Computed values

When C₉H₁₈O₅ (space group P2₁) is calculated with r2SCAN+rVV10 shifted to the HSE06 gap, the optical absorption edge at 1 μm⁻¹ (direct transitions only) is 6.97 eV, the calculated offset of the absorption onset above the band gap is 0.16 eV, the optical absorption edge at 10 μm⁻¹ (direct transitions only) is 8.01 eV, the 589 nm absorption coefficient due to k-conserving transitions is 0.00 per μm and the photovoltaic efficiency limit of a 0.5 μm film from direct optical transitions is 0.0 %.

We ran r²SCAN on Sr₂InSi₂ (space group P4/mbm) and found that its Fermi-level DOS projected onto Sr 4d orbitals (per eV per Sr atom) is 0.35, its Fermi-level DOS projected onto In 5s orbitals (per eV per In atom) is 0.059, its Fermi-level DOS projected onto In 5p orbitals (per eV per In atom) is 0.26 and its Fermi-level DOS projected onto Si 3p orbitals (per eV per Si atom) is 0.34.

We ran r²SCAN on CuAl2 (space group Pnma) and found that its optical reflectivity R at 450 nm is 76 %, its optical reflectivity R at 550 nm is 72 %, its optical reflectivity R at 633 nm is 75 % and its optical reflectivity R at 650 nm is 75 %.

We ran r2SCAN shifted to the HSE06 gap on Na3HfF7 (space group Cm) and found that its long-wavelength refractive index is 1.41, its high-frequency dielectric constant is 1.98, its refractive index at a wavelength of 589 nm is 1.41, its optical birefringence (λ → ∞) is 0.005, its birefringence at a wavelength of 589 nm is 0.005 and its νd is 93.